Relaxed structures from a DFT study of Mn on In's site at the P core of the 30° Shockley partial in InP (F-43m)

They can include metastable forms and reference structures, such as a clean host or a free molecule. Learned potentials proposed many of the starting structures, and made any amorphous part.

The defect in the perfect supercell (In287MnP288, charge +1, net moment 3 μB), relaxed in r2SCAN:
576
Lattice="21.7031 -20.4618 0 21.7031 20.4618 0 0 0 16.707" pbc="T T T"
P 21.702 -17.906 -0.001
In 24.115 -17.052 0
P 24.117 -14.493 0
In 19.293 -13.642 -0.001
In 26.529 -13.641 0.002
P 12.059 -11.086 -0.002
P 19.294 -11.084 0
P 26.532 -11.082 0.002
In 14.47 -10.232 -0.001
In 21.706 -10.23 0.001
In 28.944 -10.229 0.004
P 14.47 -7.673 0
P 21.709 -7.671 0.001
In 9.645 -6.823 -0.001
In 16.882 -6.82 0.001
In 24.122 -6.819 0.002
P 9.645 -4.264 0
P 16.881 -4.261 0.001
P 24.117 -4.262 0.002
P 31.356 -4.271 -0.001
In 12.057 -3.411 0.001
In 19.292 -3.408 0.002
In 26.529 -3.41 0.001
P 4.821 -0.854 -0.001
P 12.057 -0.852 0.001
P 26.527 -0.853 0
P 19.291 -0.849 0.002
In 7.233 -0.001 0
In 14.468 0.001 0.001
In 21.703 0.002 0.001
In 28.939 -0.003 -0.001
P 7.234 2.558 0.001
P 14.468 2.561 0.002
P 21.703 2.56 0.001
P 28.939 2.555 -0.001
In 9.645 3.41 0.002
In 16.878 3.416 0.001
In 24.115 3.411 0
P 9.646 5.97 0.004
P 16.877 5.977 -0.001
P 24.114 5.968 -0.001
In 12.057 6.821 0.004
In 19.291 6.824 -0.001
In 26.526 6.819 -0.001
P 12.056 9.382 0.008
In 20.499 -17.051 2.088
P 20.499 -14.493 2.088
P 27.731 -14.496 2.091
In 15.676 -13.643 2.087
In 22.911 -13.64 2.089
P 15.677 -11.084 2.087
P 22.913 -11.082 2.089
P 30.142 -11.086 2.094
In 10.852 -10.233 2.087
In 18.088 -10.23 2.088
In 25.325 -10.23 2.091
P 10.852 -7.675 2.088
P 18.09 -7.672 2.089
P 25.333 -7.672 2.088
P 32.555 -7.675 2.1
In 13.264 -6.821 2.089
In 20.502 -6.818 2.09
In 27.747 -6.82 2.088
In 34.972 -6.834 2.072
P 6.026 -4.265 2.087
P 13.263 -4.263 2.089
P 20.499 -4.26 2.09
P 27.737 -4.264 2.088
P 34.966 -4.273 2.085
In 8.438 -3.412 2.088
In 15.675 -3.409 2.09
In 22.911 -3.409 2.09
In 30.15 -3.416 2.087
In 37.373 -3.412 2.085
P 1.202 -0.854 2.086
P 8.438 -0.854 2.089
P 15.674 -0.85 2.09
P 22.91 -0.851 2.09
P 30.147 -0.858 2.085
P 37.378 -0.854 2.085
In 3.615 -0.002 2.088
In 10.85 -0.001 2.09
In 18.085 0.004 2.09
In 25.321 0 2.089
In 32.562 -0.02 2.077
In 39.788 0 2.087
P 32.56 2.542 2.08
P 3.615 2.556 2.088
P 10.85 2.558 2.09
P 18.084 2.563 2.089
P 25.321 2.558 2.089
P 39.79 2.558 2.087
In 6.027 3.408 2.09
In 13.261 3.411 2.091
In 20.497 3.413 2.089
In 27.732 3.408 2.087
In 34.968 3.405 2.085
P 13.261 5.97 2.092
P 20.495 5.971 2.088
P 27.732 5.966 2.087
P 34.968 5.964 2.085
In 8.438 6.819 2.093
In 15.667 6.832 2.084
In 22.908 6.821 2.087
In 30.144 6.816 2.086
P 15.663 9.395 2.08
P 22.906 9.379 2.086
P 30.144 9.375 2.087
In 10.849 10.23 2.097
In 18.078 10.236 2.083
In 25.318 10.229 2.086
P 18.053 12.793 2.065
P 25.314 12.787 2.084
In 20.475 13.642 2.074
In 27.728 13.639 2.086
P 20.489 16.198 2.083
In 22.904 17.05 2.085
P 21.703 -17.904 4.176
In 24.114 -17.052 4.177
P 16.883 -14.493 4.175
P 24.115 -14.494 4.178
In 19.294 -13.639 4.176
In 26.526 -13.642 4.179
P 12.06 -11.086 4.175
P 19.295 -11.082 4.177
P 26.527 -11.085 4.18
In 14.471 -10.231 4.176
In 21.707 -10.229 4.178
In 28.937 -10.233 4.182
P 14.472 -7.673 4.177
P 21.711 -7.671 4.178
P 28.94 -7.675 4.182
In 9.643 -6.823 4.176
In 16.884 -6.819 4.178
In 24.124 -6.819 4.177
In 31.349 -6.822 4.185
P 9.644 -4.265 4.176
P 16.881 -4.26 4.178
P 24.119 -4.262 4.178
P 31.351 -4.265 4.178
P 38.582 -4.263 4.172
In 4.819 -3.412 4.175
In 12.056 -3.411 4.177
In 19.293 -3.406 4.179
In 26.53 -3.411 4.178
In 33.762 -3.414 4.171
P 4.82 -0.855 4.176
P 12.056 -0.853 4.178
P 26.529 -0.854 4.177
P 33.764 -0.857 4.172
P 40.994 -0.852 4.174
P 19.291 -0.847 4.179
In 0 0.001 4.176
In 7.232 -0.002 4.177
In 14.467 0.001 4.178
In 21.704 0.002 4.179
In 28.941 -0.003 4.175
In 36.174 0 4.173
P 7.233 2.556 4.178
P 14.467 2.56 4.179
P 21.702 2.56 4.178
P 28.94 2.554 4.174
P 36.174 2.557 4.174
In 9.644 3.408 4.179
In 16.877 3.417 4.176
In 24.115 3.411 4.177
In 31.353 3.401 4.17
In 38.585 3.412 4.175
P 9.645 5.966 4.18
P 16.874 5.978 4.174
P 24.113 5.969 4.176
P 31.353 5.96 4.172
In 12.055 6.82 4.181
In 19.288 6.824 4.174
In 26.526 6.819 4.176
In 33.763 6.818 4.174
P 12.056 9.377 4.183
P 19.285 9.383 4.172
P 26.524 9.377 4.175
In 14.466 10.233 4.179
In 21.698 10.233 4.172
In 28.937 10.227 4.175
P 14.464 12.789 4.174
P 21.687 12.79 4.165
P 28.934 12.785 4.175
In 16.874 13.642 4.17
In 24.104 13.641 4.17
P 24.109 16.198 4.173
In 19.289 17.053 4.174
In 20.499 -17.05 6.264
P 20.499 -14.492 6.265
P 27.732 -14.495 6.267
In 15.678 -13.64 6.264
In 22.91 -13.64 6.266
P 15.678 -11.082 6.265
P 22.911 -11.082 6.267
P 30.144 -11.085 6.269
In 10.853 -10.234 6.263
In 18.09 -10.228 6.266
In 25.322 -10.231 6.268
P 10.851 -7.675 6.264
P 18.093 -7.67 6.267
P 25.325 -7.673 6.269
P 32.555 -7.674 6.271
In 13.263 -6.821 6.265
In 20.506 -6.818 6.268
In 27.736 -6.82 6.271
In 34.964 -6.818 6.263
P 6.025 -4.266 6.263
P 13.263 -4.263 6.266
P 20.501 -4.26 6.267
P 27.735 -4.263 6.268
P 34.967 -4.262 6.26
In 8.437 -3.413 6.264
In 15.674 -3.408 6.266
In 22.913 -3.409 6.267
In 30.145 -3.411 6.266
In 37.378 -3.409 6.26
P 1.205 -0.852 6.263
P 8.438 -0.855 6.265
P 22.911 -0.852 6.266
P 30.146 -0.854 6.265
P 37.379 -0.852 6.261
P 15.673 -0.849 6.267
In 3.617 0 6.264
In 10.849 -0.002 6.266
In 18.084 0.007 6.267
In 25.323 -0.001 6.266
In 32.557 -0.002 6.261
In 39.79 0.002 6.262
P 3.617 2.557 6.265
P 10.85 2.556 6.267
P 18.081 2.567 6.268
P 25.322 2.557 6.265
P 32.558 2.555 6.262
P 39.791 2.559 6.263
In 6.028 3.409 6.266
In 13.261 3.41 6.268
In 20.495 3.414 6.266
In 27.734 3.407 6.264
In 34.969 3.411 6.262
P 13.261 5.968 6.269
P 20.493 5.973 6.265
P 27.733 5.965 6.263
P 34.969 5.968 6.263
In 8.439 6.819 6.268
In 15.671 6.823 6.267
In 22.906 6.822 6.264
In 30.146 6.813 6.263
P 15.672 9.38 6.267
P 22.903 9.381 6.262
P 30.145 9.372 6.263
In 10.851 10.23 6.27
In 18.083 10.233 6.263
In 25.316 10.23 6.263
P 18.083 12.79 6.258
P 25.31 12.788 6.261
In 20.493 13.643 6.26
In 27.725 13.638 6.262
P 20.496 16.2 6.261
In 22.907 17.053 6.263
P 38.584 -4.261 8.347
In 33.763 -3.41 8.348
P 33.764 -0.853 8.35
In 36.174 0.002 8.348
In 16.878 13.643 8.346
In 19.291 17.054 8.348
P 21.704 -17.903 8.352
In 24.116 -17.051 8.353
P 16.883 -14.492 8.352
P 24.116 -14.493 8.354
In 19.295 -13.639 8.353
In 26.527 -13.641 8.355
P 12.06 -11.085 8.352
P 19.296 -11.081 8.355
P 26.529 -11.083 8.356
In 14.471 -10.231 8.353
In 21.708 -10.228 8.356
In 28.94 -10.232 8.357
P 14.471 -7.672 8.354
P 21.713 -7.67 8.358
P 28.945 -7.674 8.359
In 9.643 -6.823 8.352
In 16.883 -6.819 8.354
In 24.127 -6.819 8.361
In 31.355 -6.82 8.361
P 9.644 -4.265 8.353
P 16.881 -4.26 8.355
P 24.12 -4.262 8.357
P 31.353 -4.263 8.354
In 4.821 -3.412 8.352
In 12.056 -3.411 8.354
In 19.292 -3.406 8.355
In 26.531 -3.411 8.357
P 4.822 -0.854 8.353
P 12.056 -0.852 8.355
P 26.529 -0.854 8.355
P 40.996 -0.851 8.35
P 19.291 -0.847 8.355
In 0.001 0.002 8.351
In 7.233 -0.001 8.354
In 14.467 0.002 8.356
In 21.704 0.002 8.354
In 28.941 -0.003 8.355
P 7.234 2.557 8.355
P 14.467 2.561 8.357
P 21.702 2.56 8.353
P 28.94 2.555 8.354
P 36.175 2.559 8.35
In 9.645 3.41 8.355
In 16.876 3.419 8.358
In 24.115 3.411 8.352
In 31.353 3.403 8.353
In 38.586 3.413 8.351
P 9.646 5.968 8.356
P 16.874 5.98 8.362
P 24.113 5.969 8.351
P 31.352 5.962 8.353
In 12.055 6.822 8.356
In 19.288 6.824 8.355
In 26.526 6.819 8.351
In 33.763 6.818 8.352
P 12.057 9.379 8.357
P 19.286 9.382 8.354
P 26.524 9.377 8.351
In 14.467 10.235 8.356
In 21.699 10.233 8.352
In 28.937 10.227 8.351
P 14.468 12.791 8.351
P 21.693 12.79 8.353
P 28.934 12.785 8.351
In 24.107 13.641 8.352
P 24.112 16.198 8.351
In 20.5 -17.049 10.44
P 20.501 -14.491 10.442
P 27.733 -14.493 10.443
In 15.677 -13.642 10.441
In 22.913 -13.639 10.443
P 15.677 -11.084 10.442
P 22.915 -11.08 10.444
P 30.146 -11.083 10.445
In 10.852 -10.233 10.44
In 18.089 -10.23 10.442
In 25.328 -10.228 10.445
P 10.851 -7.674 10.441
P 18.09 -7.671 10.443
P 32.568 -7.671 10.447
In 13.263 -6.821 10.441
In 20.502 -6.818 10.444
P 6.027 -4.265 10.441
P 13.263 -4.263 10.442
P 20.499 -4.26 10.444
P 27.74 -4.263 10.447
P 34.97 -4.264 10.433
In 8.439 -3.411 10.442
In 15.674 -3.409 10.443
In 22.911 -3.408 10.444
In 30.152 -3.414 10.446
In 37.378 -3.407 10.433
P 1.205 -0.852 10.44
P 8.439 -0.853 10.443
P 22.91 -0.851 10.443
P 30.147 -0.857 10.444
P 37.38 -0.85 10.437
P 15.674 -0.85 10.444
In 3.617 0 10.441
In 10.851 0.001 10.443
In 18.085 0.004 10.444
In 25.321 0.001 10.442
In 32.561 -0.014 10.443
In 39.791 0.003 10.437
P 32.56 2.547 10.443
P 3.617 2.558 10.442
P 10.851 2.56 10.444
P 18.084 2.564 10.444
P 25.321 2.558 10.441
P 39.792 2.56 10.439
In 6.029 3.41 10.442
In 13.262 3.414 10.445
In 20.497 3.413 10.442
In 27.733 3.409 10.441
In 34.968 3.407 10.439
P 13.261 5.975 10.447
P 20.496 5.971 10.442
P 27.732 5.966 10.44
P 34.968 5.966 10.441
In 8.441 6.821 10.443
In 22.908 6.821 10.44
In 30.144 6.816 10.44
P 22.906 9.379 10.44
P 30.144 9.375 10.44
In 10.854 10.235 10.445
In 18.08 10.236 10.442
In 25.319 10.23 10.44
P 18.069 12.793 10.444
P 25.315 12.788 10.44
In 20.486 13.644 10.443
In 27.729 13.639 10.44
P 20.494 16.2 10.438
In 22.908 17.052 10.439
P 25.34 -7.671 10.451
In 27.757 -6.819 10.455
In 34.986 -6.824 10.454
In 15.667 6.838 10.452
P 15.663 9.402 10.458
P 21.704 -17.903 12.529
In 24.117 -17.05 12.53
P 16.882 -14.495 12.53
P 24.119 -14.491 12.532
In 19.294 -13.641 12.53
In 26.532 -13.638 12.532
P 12.059 -11.085 12.529
P 19.295 -11.083 12.531
P 26.536 -11.079 12.534
In 14.47 -10.232 12.53
In 21.707 -10.229 12.531
In 28.949 -10.226 12.535
P 14.47 -7.673 12.53
P 21.71 -7.671 12.532
P 28.978 -7.668 12.547
In 9.645 -6.822 12.529
In 16.882 -6.819 12.531
In 24.123 -6.819 12.533
P 9.645 -4.264 12.53
P 16.881 -4.261 12.531
P 24.118 -4.261 12.532
P 31.361 -4.266 12.535
P 38.579 -4.264 12.522
In 4.822 -3.411 12.529
In 12.056 -3.411 12.531
In 19.292 -3.407 12.532
In 26.529 -3.41 12.533
In 33.785 -3.442 12.543
P 4.822 -0.853 12.53
P 12.057 -0.851 12.532
P 26.528 -0.853 12.531
P 33.769 -0.875 12.534
P 40.993 -0.853 12.526
P 19.291 -0.849 12.532
In 0.001 0.001 12.528
In 7.234 0.001 12.531
In 14.468 0.002 12.532
In 21.703 0.002 12.531
In 28.939 -0.002 12.531
In 36.173 -0.005 12.526
P 7.236 2.56 12.531
P 14.468 2.562 12.533
P 21.703 2.56 12.531
P 28.939 2.555 12.53
P 36.173 2.553 12.528
In 9.647 3.413 12.532
In 16.878 3.417 12.533
In 24.115 3.411 12.53
In 31.351 3.403 12.529
In 38.585 3.408 12.528
P 9.649 5.974 12.533
P 16.877 5.978 12.534
P 24.114 5.969 12.529
P 31.351 5.962 12.529
In 12.059 6.829 12.535
In 19.291 6.825 12.53
In 26.526 6.82 12.528
In 33.761 6.818 12.528
P 12.06 9.392 12.536
P 19.287 9.382 12.529
P 26.525 9.377 12.528
In 21.7 10.231 12.528
In 28.937 10.228 12.528
In 14.457 10.286 12.546
P 21.694 12.789 12.529
P 28.936 12.786 12.528
In 16.84 13.64 12.527
In 24.109 13.641 12.528
P 24.111 16.199 12.528
In 19.29 17.052 12.525
In 31.409 -6.824 12.562
P 14.396 12.857 12.617
In 20.495 -17.057 14.617
P 20.498 -14.497 14.618
P 27.741 -14.485 14.621
In 15.676 -13.643 14.617
In 22.91 -13.642 14.619
P 15.676 -11.084 14.618
P 22.913 -11.083 14.62
P 30.164 -11.064 14.624
In 10.852 -10.233 14.617
In 18.088 -10.23 14.619
In 25.325 -10.23 14.621
In 32.579 -10.198 14.628
P 10.852 -7.674 14.618
P 18.089 -7.672 14.619
P 25.332 -7.672 14.621
P 32.695 -7.627 14.64
In 13.263 -6.821 14.619
In 20.501 -6.818 14.62
In 27.747 -6.82 14.622
Mn 34.98 -6.827 14.611
P 34.968 -4.406 14.605
P 6.027 -4.265 14.617
P 13.263 -4.262 14.619
P 20.499 -4.26 14.62
P 27.737 -4.263 14.621
In 8.439 -3.411 14.618
In 15.674 -3.409 14.62
In 22.91 -3.409 14.62
In 30.15 -3.415 14.62
In 37.353 -3.442 14.607
P 1.205 -0.852 14.617
P 8.439 -0.853 14.619
P 22.909 -0.851 14.62
P 30.146 -0.857 14.618
P 37.367 -0.875 14.614
P 15.674 -0.85 14.62
In 3.619 0.002 14.618
In 10.851 0 14.62
In 18.085 0.004 14.62
In 25.321 0 14.619
In 32.559 -0.013 14.616
In 39.783 -0.014 14.615
P 32.558 2.547 14.616
P 39.785 2.548 14.616
P 3.62 2.561 14.619
P 10.851 2.56 14.621
P 18.084 2.563 14.62
P 25.32 2.558 14.618
In 6.033 3.416 14.62
In 13.262 3.412 14.621
In 20.497 3.413 14.619
In 27.732 3.409 14.617
In 34.967 3.406 14.616
P 13.262 5.974 14.622
P 20.496 5.971 14.618
P 27.732 5.967 14.617
P 34.968 5.965 14.617
In 8.452 6.832 14.622
In 15.669 6.835 14.62
In 22.908 6.821 14.617
In 30.144 6.816 14.617
P 15.664 9.398 14.621
P 22.907 9.379 14.617
P 30.144 9.375 14.617
In 18.08 10.236 14.617
In 25.319 10.23 14.617
P 18.063 12.793 14.611
P 25.316 12.788 14.616
In 20.482 13.642 14.614
In 27.729 13.639 14.617
P 20.491 16.199 14.614
In 22.907 17.052 14.616
P 14.37 12.837 16.613
P 16.881 -14.497 16.705
P 28.963 -7.672 16.705
In 31.387 -6.83 16.697
P 38.57 -4.268 16.7
In 33.782 -3.459 16.678
In 4.821 -3.412 16.705
P 33.769 -0.887 16.693
P 40.99 -0.856 16.704
In -0.002 -0.002 16.705
In 36.171 -0.01 16.703
P 36.172 2.549 16.703
In 31.351 3.403 16.704
In 38.584 3.406 16.705
P 31.351 5.962 16.705
In 33.761 6.818 16.705
P 19.287 9.382 16.704
P 26.525 9.377 16.705
In 21.699 10.231 16.704
In 28.937 10.228 16.705
In 14.454 10.271 16.702
P 21.692 12.789 16.701
P 28.936 12.786 16.705
In 16.819 13.636 16.682
In 24.107 13.64 16.703
P 24.11 16.198 16.704
In 19.283 17.048 16.701
